Computed values

Q: What does LDA give for AlGaIn6N6As2 (Cm) (remark: doubtful: it includes the strain energy of another functional's geometry)?
A: The excess enthalpy over a mechanical mixture of Pm AlIn3N3As and Pm GaIn3N3As is -0.305 meV per atom.